tin germanide (SnGe5) [Cmc2_1], (110) slab, 12.3 Å thick hydrogen-passivated film / MACE-MPA-0 (machine-learned potential) / surface energy relative to the bulk and H2 molecules 0.358 J/m²